CsLaVSe4 (P21/m) was studied in r2SCAN+rVV10, where its magnetisation μ_0M equals 0.052 T.

triclinic C₁₄H₂₆CoO₂₀S₂ (No. 2) was studied in r2SCAN+U+rVV10, where its magnetisation μ_0M equals 0.061 T.

Bi4Al7CrO18 (P2) was studied in r2SCAN+U, where its magnetisation μ_0M equals 0.096 T.

Within r²SCAN, cubic Sc₆In₂O (No. 225) is found to have a magnetisation μ_0M of 0.24 T and a DOS spin polarization at E_F of 74 %.

Within r2SCAN+rVV10, triclinic C₂₂H₁₂Br₄FeO₂S₁₆ (No. 1) is found to have a magnetisation μ_0M of 0.064 T and a DOS spin polarization at E_F of -47 %.

Within r²SCAN, rhombohedral SrCa₂SbO₆ (No. 148) is found to have a magnetisation μ_0M of 0.079 T and a DOS spin polarization at E_F of -100 %.

Within r²SCAN, tetragonal LiCa₂CoN₂ (No. 136) is found to have a magnetisation μ_0M of 0.25 T.

trigonal NaTlPuCl₆ (No. 163) was studied in r2SCAN+U, where its magnetisation μ_0M equals 0.16 T.

orthorhombic NbCoNiRu (No. 47) was studied in r²SCAN, where its magnetisation μ_0M equals 0.33 T and its DOS spin polarization at E_F equals -50 %.

Within r²SCAN, tetragonal BaEu₂PtO₅ (No. 117) is found to have a magnetisation μ_0M of 1.06 T and a DOS spin polarization at E_F of 100 %.

Within r²SCAN, rock-salt AmN is found to have a magnetisation μ_0M of 2.23 T and a DOS spin polarization at E_F of 100 %.

monoclinic Li₄Co₃Mn(PO₄)₄ (No. 6) was studied in r2SCAN+U, where its magnetisation μ_0M equals 0.081 T.

Within r²SCAN, cubic Y₂Ni₆B (No. 225) is found to have a magnetisation μ_0M of 0.10 T and a DOS spin polarization at E_F of 53 %.

Within r²SCAN, tetragonal Fe₃PdPt₁₂ (No. 123) is found to have a magnetisation μ_0M of 0.74 T and a DOS spin polarization at E_F of -4 %.

rhombohedral SrMo₆S₈ (No. 148) was studied in r²SCAN, where its magnetisation μ_0M equals 0.071 T and its DOS spin polarization at E_F equals -19 %.

Within r2SCAN+U, rhombohedral Co₂Fe₃Nb(PO₄)₆ (No. 146) is found to have a magnetisation μ_0M of 0.026 T.

Within r²SCAN, orthorhombic Ni₃IrCu₂ (No. 70) is found to have a magnetisation μ_0M of 0.46 T and a DOS spin polarization at E_F of -55 %.

Within r²SCAN, tetragonal NbNi₁₄Sn (No. 123) is found to have a magnetisation μ_0M of 0.40 T and a DOS spin polarization at E_F of -61 %.

Within r2SCAN+U, tetragonal LaFeO₄ (No. 141) is found to have a magnetisation μ_0M of 0.39 T.

monoclinic Na₂CeSbSe₄ (No. 10) was studied in r2SCAN+rVV10, where its magnetisation μ_0M equals 0.055 T.

tetragonal GdCr₂Si₂ (No. 139) was studied in r²SCAN, where its magnetisation μ_0M equals 0.96 T and its DOS spin polarization at E_F equals -25 %.

Within r²SCAN, Fe2Co (Cmcm) is found to have a magnetisation μ_0M of 2.49 T and a DOS spin polarization at E_F of -24 %. In the lab, Fe2Co (phase not stated) shows a saturation magnetisation of 2.43 T (298 K, saturation induction, approximate composition).

Within r²SCAN, rhombohedral Na₃CrH₆ (No. 148) is found to have a magnetisation μ_0M of 0.31 T.

trigonal TlSrPuCl₆ (No. 163) was studied in r2SCAN+rVV10, where its magnetisation μ_0M equals 0.19 T.